{"formula": "[Hg(C₃H₄N₂)₂(H₂O)₂]²⁺ dissolved in water", "case": "roughly seesaw, singlet, ligand bound by 2 ring N, protonated at ring N ×2; ligand, in any protonation state: imidazole", "xc": "B3LYP-D4/C-PCM with no outer waters", "bond length from Hg to the ligand's ring N [Å]": 2.056, "shortest bond length from Hg to water [Å]": 2.731, "longest bond length from Hg to water [Å]": 2.738}
{"formula": "HfZrO4", "sg": "Pc", "case": "F on O's site next to W on Hf's site, polar orthorhombic phase, Hf and Zr in alternate (001) planes, charge -1, spin 1, on the O site with 2 Hf and 1 Zr at a mean 2.11 Å, about C1 symmetry, nucleus: Zr with 7 O at 2.04 to 2.28 Å, 3.39 Å from the atom with the most spin", "xc": "r²SCAN on HSE06 geometries", "remark": "hardly checked against measurements for such a metal; the isotropic part is numerically unsure by about 3 MHz; the isotropic part lacks core polarization; in a test radical the isotropic part was over 25% off the all-electron value", "isotropic ⁹¹Zr hyperfine coupling a [MHz]": -8.24}
{"formula": "N on O's site near the interface of Al2O3 on Al0.25Ga0.75N(0001)", "case": "1.7 Å into the amorphous Al2O3 from interface 2, the N face, (000-1), of Al0.25Ga0.75N against Al2O3, at a site bonded to 3 Al", "xc": "TASK", "remark": "one site in one model; shallow levels aren't counted; the defect moves or rebonds away from this site", "stable charge with the Fermi level at the VBM of Al0.25Ga0.75N [e]": 0.00, "stable charge with the Fermi level at the CBM of Al0.25Ga0.75N [e]": -1}
{"formula": "Cr single atom on free-standing 1L 1H-MoS₂ with an opposite-face S divacancy at minimum separation, at 6% biaxial tensile strain", "case": "relaxed adsorbed position, 79 atoms per periodic cell of the sheet", "xc": "HSE06+rVV10 on r²SCAN+rVV10 geometries", "highest filled level relative to the vacuum (on the atom's side) [eV]": -5.90, "lowest empty level relative to the vacuum (on the atom's side) [eV]": -5.32}
{"formula": "alpha-aluminum(III) oxide", "case": "cobalt at an interstitial site, charge 0, spin 1/2, about C1 symmetry, nucleus: O with 4 Al at 1.89 to 2.00 Å and 1 Co at 2.24 Å, 2.24 Å from the atom with the most spin", "xc": "r²SCAN on HSE06 geometries", "remark": "this charge is never the stable one; in a test radical the isotropic part was over 25% off the all-electron value", "isotropic ¹⁷O hyperfine coupling a [MHz]": -36.0, "axial ¹⁷O hyperfine coupling b (A∥ = a + 2b) [MHz]": -4.85}
{"formula": "dissociation of adsorbed HBr into Br* and H* on Mo(321) at a Br precoverage of 7.2 nm⁻²", "case": "supercell area of 1.11 nm²", "xc": "RPBE//rev-vdW-DF2", "remark": "the saddle is mainly another motion than the bond's breaking; the reactant is unbound in this method, so this means little", "activation barrier from the adsorbed reactant [eV]": 0.15}
{"formula": "a-Si₃N₄ surface model with NH₂ and NH terminations (areal densities of 4.3 and 4.3 nm⁻², respectively)", "case": "band of the antisymmetric N-H stretch of weakly hydrogen-bonded NH2 bonded to Si (one mode per cell) at the reacting site after the step N-H* + Hf(NMe2)4 → N-Hf(NMe2)3* + HNMe2, 1.2 nm² surface cell", "xc": "DFT (PBEsol)", "remark": "not checked against measurements; one small patch, and a learned potential made the glass; the product may have lower forms", "infrared intensity (per cell, field normal to the surface) [km/mol]": 1.4}
{"formula": "hydroxylated m-HfO₂(1̄11) slab with 2.3 singly coordinated and 2.3 bridge-bonded OH groups per nm² of surface", "case": "S atom (bonded to 3 F, and to O of the surface) of intact adsorbed SF4, surface coverage 0.76 nm⁻²", "xc": "r²SCAN on r²SCAN+rVV10 geometries", "remark": "partly dissociated, with a bond stretched by over 18%; at best metastable, as a reacted form is lower", "Bader charge of S (ground state) [e]": 2.54}
{"formula": "ionizing collision of an electron with a free NbCl₅(OH₂) molecule producing NbCl₄(OH₂) + Cl⁺ + 2e", "xc": "CCSD(T)//ωB97X-D3(BJ)", "remark": "not checked against measurements", "thermochemical threshold energy at 0 K [eV]": 15.78}
{"formula": "4H-carborundum", "case": "defect pair of a carbon vacancy and sulfur incorporated on the carbon sublattice, 4H polytype, charge +1, spin 1/2, on the hexagonal site of C and the quasi-cubic site of C, about Cs symmetry, nucleus: C with 4 Si at 1.85 to 1.89 Å, 1.89 Å from the atom with the most spin, mean of 2 alike", "xc": "r²SCAN on HSE06 geometries", "net spin on the atom (in its Voronoi cell) [electrons]": 0.017}
{"formula": "(101) surface of α-cristobalite SiO₂ with 4.9 Q³ silanols/nm²", "case": "band of the bend of CH bonded to two C and Ru (the 3rd highest in wavenumber of 3 such; 5 modes per cell) at the reacting site before the step O-Ru(EtCp)* + N2H4 → O-Ru(NHNH2)* + EtCpH (earlier: Ru(EtCp)(dmpd) binds at O-H and loses dmpd as Hdmpd; dmpd = 2,4-dimethylpentadienyl), 1.6 nm² surface cell", "xc": "DFT (PBEsol)", "remark": "such values missed their lab check in r2SCAN+rVV10; another conformer than in r2SCAN+rVV10", "harmonic wavenumber (intensity-weighted mean) [cm-1]": 827}
{"formula": "amorphous oxide with a metal composition of In:Ga:Zn = 4:1:1", "case": "O atom (neighbours Zn at 2.02 Å (which has 4 O), In at 2.08 Å (5 O), In at 2.09 Å (6 O); 2.38 Å from the defect) at interstitial H (charge -1; as H on metal; nearest metals In at 1.8 Å, Zn at 2.0 Å, In at 2.6 Å, Ga at 3.0 Å and Ga at 3.2 Å)", "xc": "LAK on r²SCAN geometries", "remark": "such values missed their lab check; a learned potential made the glass; usually not the lowest form at this charge", "quadrupole coupling C_Q of ¹⁷O [MHz]": 4.75, "field-gradient asymmetry η": 0.22}
{"formula": "clean Ir(111) surface", "case": "recoil ejection of Ir from the surface, surface-normal outward recoil of the topmost Ir (9 Ir-Ir bonds to the surface), lateral cell 0.76 nm², 0 K", "xc": "r²SCAN molecular dynamics", "remark": "not checked against measurements", "outward kinetic energy left to the Ir once it has escaped (estimated after a recoil of 9.783 eV) [eV]": 0.45, "outward kinetic energy left to the Ir once it has escaped (estimated after a recoil of 12.82 eV) [eV]": 3.52}
{"formula": "diamond cubic elemental silicon", "case": "sulfur-vacancy complex, energetically preferred configuration in each charge state", "xc": "hybrid DFT (HSE06)", "remark": "a charge isn't stable at this strain", "change in formation energy at -2% biaxial strain in the (001) plane in the most favourable orientation (charge -1, Fermi level at the valence band top) [meV]": -589, "change in formation energy at +2% biaxial strain in the (001) plane in the most favourable orientation (charge -1, Fermi level at the valence band top) [meV]": -32, "change in formation energy at -1% strain under uniaxial stress along [110] in the most favourable orientation (charge -1, Fermi level at the valence band top) [meV]": -256}
{"formula": "SiOCN (amorphous, 11 at% H, model formula Si₄₀O₄₀N₁₈C₁₀H₁₄)", "case": "reaction Si-O + CH3OH → Si-OCH3 + H-O of one molecule with one Si-O bond, at one 1.68 Å bond picked for a low product, with the attacked Si bonded to 2 O, 1 N and 1 C, and the leaving O to 2 Si at an angle of 153° to the bond", "xc": "transition-state theory on r²SCAN+rVV10", "remark": "not checked against measurements; the glass is a bond-switching model; may be several orders of magnitude too high; no tunnelling or back reaction", "log10 of the rate constant in s⁻¹ (once the molecule is beside the bond, 25 °C)": -12.3, "log10 of the rate per bond in s⁻¹ (in equilibrium with the gas at 1 bar, 25 °C)": -12.3}
{"formula": "Nb substituting for one Si atom at a depth of 2.6 Å in Si-terminated RhSi(011) (MnP structure)", "case": "crystal axes b, a, c in order of increasing length", "xc": "RPBE on rescaled rev-vdW-DF2 geometries", "remark": "the same calculation in rev-vdW-DF2 missed its lab check on pure metals; reference state: a whole plane shifted sideways, so it may depend on the slab's size", "segregation energy (from the like site 4.2 Å deep, negative if this site is favored) [eV]": -0.78}
{"formula": "otherwise clean GaAs(110) surface", "case": "reaction AsH3(g) + Cl* → AsH2* + HCl(g) (exchange with a surface group; the molecule's H atom bonds to the surface group's Cl atom, and the rest of the molecule stays on the surface) at a surface Ga atom, with an H-terminated As neighbour, 1.35 nm² supercell", "xc": "transition-state theory on HSE06-D3(BJ)//r²SCAN+rVV10", "remark": "not checked against measurements; the barrier may be largely the molecule's release from another site; the products lie above the transition state", "log10 of the rate of crossing the barrier in s⁻¹ (from the gas at 1 Torr, per free site, 400 °C)": -0.9, "log10 of the rate of crossing the barrier in s⁻¹ (from the gas at 1 Torr, per free site, 550 °C)": -0.3, "log10 of the rate of crossing the barrier in s⁻¹ (from the gas at 1 Torr, per free site, 700 °C)": 0.2, "log10 of the rate constant of crossing the barrier in s⁻¹ (from the adsorbed state, 400 °C)": 2.0, "log10 of the rate constant of crossing the barrier in s⁻¹ (from the adsorbed state, 550 °C)": 3.9, "log10 of the rate constant of crossing the barrier in s⁻¹ (from the adsorbed state, 700 °C)": 5.2}
{"formula": "As3≡Ga• dangling bond near the HfO₂/GaAs(110) interface", "case": "1.0 Å into the GaAs from interface 2, the lower (110) face of GaAs against HfO2, total charge 0, reaction: Ga• + HF → Ga-F + H", "xc": "LC-ωPBE", "remark": "one path at one site in one model; not checked against measurements", "reaction energy from separated reactants to separated products [eV]": 0.28}
{"formula": "gas-phase dissociation Zn(dmp)2 → Zn(dmp) + dmp", "case": "dmp: 3-dimethylaminopropyl", "xc": "B2GP-PLYP-D3(BJ)//ωB97X-D3(BJ)", "remark": "not checked against measurements", "bond dissociation energy at 0 K [eV]": 3.32}
{"formula": "a Ge dangling bond (backed by two O and one Ge) near the interface of GeO2 on Ge(001) (model 2)", "case": "1.1 Å into the amorphous GeO2 from interface 1, total charge 0, reaction: Ge-H → bare Ge + H on a nearby anion", "xc": "HISS + transition-state theory with a kT/h prefactor", "remark": "one path at one site in one model; an end point may not be fully relaxed; not checked against measurements", "log10 of the zero-point-corrected forward rate per second (at 125 °C)": -3.2, "log10 of the zero-point-corrected forward rate per second (at 400 °C)": 3.6}
{"formula": "metathesis reaction SnH(CH₃)₃ + AlH₃ → SnH₂(CH₃)₂ + AlH₂(CH₃) in the gas phase", "xc": "ωB97X-D3(BJ)", "Sn-C distance (reacting bond in the first reactant) [Å]": 2.13, "Sn-C Mayer bond order (reacting bond in the first reactant)": 1.03, "Hirshfeld charge on the Sn in the first reactant [e]": 0.47, "Al-H distance (reacting bond in the second reactant) [Å]": 1.59, "Al-H Mayer bond order (reacting bond in the second reactant)": 0.95, "Hirshfeld charge on the Al in the second reactant [e]": 0.49}
{"formula": "(0001)-oriented wurtzite Al₀.₆₇Sc₀.₃₃N between shorted (110)-oriented tungsten electrodes", "case": "8 cation planes thick, ordered alloy with zigzag chains of the rarer cation, bcc W strained to fit the film, abrupt single-domain model, with 1/3 N added for each outermost cation at its top interface", "xc": "LDA on r²SCAN+rVV10 geometries", "remark": "not checked against measurements; such voltages were far off in lab checks, mostly with the wrong sign", "built-in voltage (top electron barrier minus bottom, at zero displacement field) [V]": 0.17}
{"formula": "transition state for conversion of HfCl₄ and HBr into HfBrCl₃ and HCl by homogeneous vapor-phase protonolysis", "case": "S = 0 pathway", "xc": "ωB97X-D3(BJ)", "magnitude of the imaginary frequency [cm-1]": 353, "total Hirshfeld charge on the first reactant's atoms [e]": -0.02}
{"formula": "h-boron nitride", "sg": "P6₃/mmc", "case": "defect pair of carbon incorporated on the nitrogen sublattice and carbon incorporated on the nitrogen sublattice, at the measured lattice, charge -1, spin 1/2, about C2v symmetry, nucleus: N with 3 B at 1.43 to 1.46 Å, 2.53 Å from the atom with the most spin, mean of 2 alike", "xc": "r²SCAN on HSE06 geometries", "quadrupole coupling eQVzz/h of ¹⁴N [MHz]": -0.47, "net spin on the atom (in its Voronoi cell) [electrons]": 0.022}